Within r²SCAN, Ti3SnO8 [P2] (+1.5% uniaxial strain along [100]) is found to have a maximum distance from Ti to its first-shell neighbors of 2.157 Å and a strain averaged over the two transverse directions of -0.545 %. Within optPBE-vdW, trigonal In6TeSe2S3 [No. 156] (-1% uniaxial strain along [11-20]) is found to have a mean atomic volume of 30.5 A^3/atom. monoclinic KAgHgS2 [No. 12] (-1.5% biaxial strain in the (010) plane) was studied in PBEsol, where its mean atomic volume equals 25.7 A^3/atom. orthorhombic IrNi5CuAu [No. 71] was studied in r²SCAN (remark: doubtful: it includes the strain energy of another functional's geometry), where its ΔEf equals 0.10 eV atom⁻¹. rhombohedral ScTi2CrO6 [No. 146] was studied in PBEsol (remark: doubtful), where its density of states within about 0.2 eV of the Fermi energy equals 0.394 states/eV per atom, its spin polarization near the Fermi level equals -31.96 % and its largest on-site spin moment equals 2.272 μ_B. CO2 phase III (+2.25% biaxial strain in the (010) plane) was studied in HSE06+D3, where its lowest optical-branch frequency at the BZ center (negative for an imaginary mode) equals 44.63 1/cm. monoclinic Li2Sn3PbTe6 [No. 12] was studied in PBEsol, where its ΔEf equals -0.43 eV atom⁻¹. WMn2Zn [P4/mmm] was studied in PET-OMat-S (machine-learned potential), where its stiffness matrix element C44 equals 92.60 GPa, its Poisson's ratio νH in the Hill approximation equals 0.221, its polycrystalline P-wave velocity equals 4.405 km s⁻¹, its polycrystalline shear wave velocity equals 2.636 km s⁻¹ and its ΘD (elastic) equals 367.3 K. Within r²SCAN, rhombohedral In2Al5P6As [No. 160] is found to have a mean atomic volume of 22.2 A^3/atom. Within PBEsol, rhombohedral NbRuCoAl9 [No. 146] is found to have a density of states within about 0.4 eV of the Fermi energy of 0.562 states/eV per atom, a spin polarization near the Fermi level of -21.63 % and a largest on-site spin moment of 1.035 μ_B. MgPbZn2Se2S2 [Cm] was studied in PBEsol, where its average distance from the Pb site to its 4 nearest neighbors equals 2.810 Å. Within GFN1-xTB (tight binding), rhombohedral Ge7Si4C3 [No. 160] is found to have a density of states within about 0.4 eV of the Fermi energy of 0.144 states/eV per atom. orthorhombic SnS [No. 44] (+2% uniaxial strain along [001]) was studied in vdW-DF3-opt1, where its strain energy Es equals 1.733 meV per atom and its uniaxial tensile stress (negative in compression) equals 1.174 GPa. Within PBEsol+DMFT, monoclinic Ti3Se4 [No. 12] (+3.6% shear strain between [010] and [001]) is found to have a largest paramagnetic-state d-shell local moment at long times of 0.498 μ_B, a largest unscreened (instantaneous) d-shell local moment of 1.601 μ_B and a quasiparticle mass enhancement 1/Z of 1.393. monoclinic BaAg2SiS3Se [No. 4] was studied in mBEEF, where its effective mass of electrons equals 0.25 m_e. triclinic ordered AgAlS0.5Te1.5 [No. 1] (P1 order with 42% unlike pairs) was studied in PBEsol, where its effective mass of electrons equals 0.14 m_e. tetragonal ordered Hf0.5Zr0.5O2 [No. 115] (+1.2% biaxial strain in the (001) plane) was studied in GW (G0W0@PBE), where its theoretical energy gap equals 5.61 eV. Within PET-OMAD-S (machine-learned potential), rhombohedral Cs3Rb2AuBiSb [No. 160] is found to have a ΔEf of -0.45 eV atom⁻¹. rhombohedral Mn2Fe2Ni3 [No. 160] was studied in PBEsol, where its density of states within about 0.2 eV of the Fermi energy equals 1.429 states/eV per atom, its spin polarization near the Fermi level equals -4.99 % and its largest on-site spin moment equals 2.026 μ_B. tetragonal CaRu2BGe2 [No. 123] was studied in LAK, where its ΔEf equals -0.43 eV atom⁻¹. Within AM05, cubic AuSb2 [No. 225] is found to have a density of states within about 0.2 eV of the Fermi energy of 0.328 states/eV per atom and a ⟨vF⟩ of 11.19 10⁵ m/s. trigonal ordered Fr2KI0.5Cl2.5 [No. 164] (at 2 GPa) was studied in PBEsol, where its mean atomic volume equals 36.9 A^3/atom. monoclinic Sc6SiTe4S [No. 12] was studied in HSE06, where its mean atomic volume equals 23.3 A^3/atom. Within PBEsol, tetragonal Cs5CuO2Te [No. 123] (remark: without LO-TO splitting) is found to have a top zone-centre optical mode of 610 1/cm.